formula; system; theory; remark; result
low-density amorphous InGaZnO4 (5.53 g/cm³); "O atom (bonded to 1 In, 1 Ga and 1 Zn; 2.78 Å from the defect) at an O vacancy (charge 0; the missing O was bonded to 1 In, 2 Ga and 1 Zn; nearest metals Ga at 1.7 Å, Zn at 1.8 Å, In at 2.4 Å, Ga at 2.5 Å and Ga at 3.4 Å)"; HSE06 on r²SCAN geometries; "such values missed their lab check; a learned potential made the glass"; nuclear quadrupole coupling constant C_Q of ¹⁷O 4.89 MHz
SiO2 in non-crystalline form; reaction Si-O + HCl → Si-Cl + H-O of one molecule with one Si-O bond, product of attack on Si with 4 O ligands, at one bond of length 1.63 Å selected for a low TS, leaving O attached to 2 Si at 122° relative to the bond; r²SCAN+rVV10; a learned potential made the glass; "atoms-in-molecules (AIM) charge on the Si undergoing attack 3.19 e; Bader charge on the leaving O atom -1.46 e; net atomic charge of the molecule's Cl from Bader analysis -0.75 e; Bader effective charge of the H atom that undergoes transfer 0.66 e"